We ran PBEsol on NiRu (P4/mmm) (on the lattice of NiFe) and found that its D(E) averaged from about 0.2 eV below to about 0.2 eV above EF is 1.107 states/eV per atom, its average band velocity magnitude at EF is 4.390 10⁵ m/s and its largest on-site spin moment is 0.000 μB. When PbLaNi2S6 (Fm-3m) is calculated with LDA, the D(E) averaged from about 0.2 eV below to about 0.2 eV above EF is 0.682 states/eV per atom. When In3PSb2 (P3m1, #156) is calculated with r2SCAN (remark: doubtful), the D(E) averaged from about 0.2 eV below to about 0.2 eV above EF is 0.029 states/eV per atom. When Ta2NbN3 (P-62m) is calculated with r2SCAN, the D(E) averaged from about 0.2 eV below to about 0.2 eV above EF is 0.108 states/eV per atom. When InGaSb2 (Pmmn, #59) (at 4 GPa) is calculated with RPBE, the D(E) averaged from about 0.2 eV below to about 0.2 eV above EF is 0.422 states/eV per atom. Experiment gives Mn3GaN (Pm-3m) an ordered moment of 2.34 μB (cubic, for Mn, 4.2 K). When Mn3GaN (manganese gallium nitride) (Pm-3m, #221) is calculated with PBEsol, the D(E) averaged from about 0.2 eV below to about 0.2 eV above EF is 0.714 states/eV per atom, the spin polarization near the Fermi level is -30.59 % and the largest on-site spin moment is 0.997 μB. We ran PBE on VZn2Al (P4/mmm, #123) (-3% biaxial strain in the (100) plane) and found that its D(E) averaged from about 0.2 eV below to about 0.2 eV above EF is 0.343 states/eV per atom, its average band velocity magnitude at EF is 4.337 10⁵ m/s, its strain energy Es is 21.63 meV/atom and its average in-plane stress (σxx + σyy)/2 (tensile > 0) is -8.391 GPa. We ran PBEsol on SbAs (antimony arsenide) (R3m, #160) (+1.5% shear strain between [11-20] and [0001]) and found that its D(E) averaged from about 0.2 eV below to about 0.2 eV above EF is 0.075 states/eV per atom, its strain energy Es is 0.830 meV/atom and its shearing stress is 0.705 GPa. When WSeO6 (P4mm, #99) is calculated with LDA (remark: doubtful), the D(E) averaged from about 0.2 eV below to about 0.2 eV above EF is 0.051 states/eV per atom. We ran r2SCAN on SnGe (R3m, #160) (+3% biaxial strain in the (0001) plane) and found that its D(E) averaged from about 0.2 eV below to about 0.2 eV above EF is 0.139 states/eV per atom. We ran PBE+D4 on SrAg4AsSb (R3m, #160) (-2.4% uniaxial strain along [0001], other dimensions held) and found that its D(E) averaged from about 0.2 eV below to about 0.2 eV above EF is 0.140 states/eV per atom, its strain energy Es is 3.382 meV/atom and its stress along the uniaxial loading direction (positive for tension) is -2.177 GPa. When MnP-type nickel monosilicide (Pnma, #62) (+2.4% uniaxial strain along [001], other dimensions held) is calculated with PBEsol, the D(E) averaged from about 0.2 eV below to about 0.2 eV above EF is 0.312 states/eV per atom.